r²SCAN predicts that Rb2ZrTe2Se (Cmc21) has a net magnetization of 0.0 μ_B/atom.